{"formula": "diamond cubic Si", "sg": "Fd-3m, #227", "case": "(Au_Si–O_i) defect complex, total spin moment of 1 μB in the 0 charge state and 0 μB in the -1 charge state", "xc": "HISS", "remark": "such values missed their lab check", "Franck–Condon shift dFC in charge state 0, from the geometry of charge state -1 [eV]": 0.15, "electron–phonon coupling strength (Huang–Rhys factor) in charge state 0, from the geometry of charge state -1": 7.3, "effective mode energy in charge state 0, one-dimensional 0/-1 configuration coordinate [meV]": 20, "Franck–Condon shift dFC in charge state -1, from the geometry of charge state 0 [eV]": 0.14, "electron–phonon coupling strength (Huang–Rhys factor) in charge state -1, from the geometry of charge state 0": 7.1, "effective mode energy in charge state -1, one-dimensional 0/-1 configuration coordinate [meV]": 19}
{"formula": "3C-SiC", "case": "Ir_Si center, total spin moment of 0 μB in the +1 charge state and 1 μB in the 0 charge state", "xc": "HISS", "remark": "such values missed their lab check", "Franck–Condon shift dFC in charge state +1, from the geometry of charge state 0 [eV]": 0.34, "electron–phonon coupling strength (Huang–Rhys factor) in charge state +1, from the geometry of charge state 0": 4.7, "effective mode energy in charge state +1, one-dimensional +1/0 configuration coordinate [meV]": 64, "Franck–Condon shift dFC in charge state 0, from the geometry of charge state +1 [eV]": 0.33, "electron–phonon coupling strength (Huang–Rhys factor) in charge state 0, from the geometry of charge state +1": 4.4, "effective mode energy in charge state 0, one-dimensional +1/0 configuration coordinate [meV]": 66}
{"formula": "w-AlN", "case": "(Zn_Al–V_Al) defect complex, total spin moment of 3 μB in the -1 charge state and 2 μB in the -2 charge state", "xc": "DD-r²SCAN", "remark": "the spin is unsure; the pair isn't bound at some charges; such values missed their lab check", "Franck–Condon shift dFC in charge state -1, from the geometry of charge state -2 [eV]": 0.70, "electron–phonon coupling strength (Huang–Rhys factor) in charge state -1, from the geometry of charge state -2": 10, "effective mode energy in charge state -1, one-dimensional -1/-2 configuration coordinate [meV]": 58, "Franck–Condon shift dFC in charge state -2, from the geometry of charge state -1 [eV]": 0.76, "electron–phonon coupling strength (Huang–Rhys factor) in charge state -2, from the geometry of charge state -1": 11, "effective mode energy in charge state -2, one-dimensional -1/-2 configuration coordinate [meV]": 61}
{"formula": "monoclinic HfO2", "sg": "P21/c, #14", "case": "(S_O–H_i) defect complex, O site in a shell of 3 Hf, mean radius 2.08 Å, charge states 0 and -1 with net moments of 1 μB and 0 μB respectively", "xc": "HSE", "remark": "one charge is never the lowest (negative U); such values missed their lab check", "Franck–Condon shift dFC in charge state 0, from the geometry of charge state -1 [eV]": 1.49, "electron–phonon coupling strength (Huang–Rhys factor) in charge state 0, from the geometry of charge state -1": 50, "effective mode energy in charge state 0, one-dimensional 0/-1 configuration coordinate [meV]": 26, "Franck–Condon shift dFC in charge state -1, from the geometry of charge state 0 [eV]": 1.94, "electron–phonon coupling strength (Huang–Rhys factor) in charge state -1, from the geometry of charge state 0": 61, "effective mode energy in charge state -1, one-dimensional 0/-1 configuration coordinate [meV]": 29}
{"formula": "α-Al2O3", "case": "(C_O–H_i) defect complex, total spin moment of 1 μB in the 0 charge state and 0 μB in the -1 charge state", "xc": "r²SCAN", "remark": "such values missed their lab check", "Franck–Condon shift dFC in charge state 0, from the geometry of charge state -1 [eV]": 1.42, "electron–phonon coupling strength (Huang–Rhys factor) in charge state 0, from the geometry of charge state -1": 19, "effective mode energy in charge state 0, one-dimensional 0/-1 configuration coordinate [meV]": 68, "Franck–Condon shift dFC in charge state -1, from the geometry of charge state 0 [eV]": 1.60, "electron–phonon coupling strength (Huang–Rhys factor) in charge state -1, from the geometry of charge state 0": 20, "effective mode energy in charge state -1, one-dimensional 0/-1 configuration coordinate [meV]": 72}
{"formula": "hexagonal GaN", "case": "(H_i–N_i) defect complex, total spin moment of 1 μB in the +1 charge state and 0 μB in the 0 charge state", "xc": "DD-r²SCAN", "remark": "such values missed their lab check", "Franck–Condon shift dFC in charge state +1, from the geometry of charge state 0 [eV]": 0.99, "electron–phonon coupling strength (Huang–Rhys factor) in charge state +1, from the geometry of charge state 0": 24, "effective mode energy in charge state +1, one-dimensional +1/0 configuration coordinate [meV]": 37, "Franck–Condon shift dFC in charge state 0, from the geometry of charge state +1 [eV]": 0.83, "electron–phonon coupling strength (Huang–Rhys factor) in charge state 0, from the geometry of charge state +1": 20, "effective mode energy in charge state 0, one-dimensional +1/0 configuration coordinate [meV]": 37}
{"formula": "beta-Si3N4", "sg": "P63/m", "case": "Mg on Si's site next to Ti on Si's site, net spin 1 μB at charge +1 and 0 μB at charge 0", "xc": "HSE", "remark": "from an extrapolated curve; such values missed their lab check", "Franck–Condon shift dFC in charge state +1, from the geometry of charge state 0 [eV]": 0.62, "electron–phonon coupling strength (Huang–Rhys factor) in charge state +1, from the geometry of charge state 0": 9.2}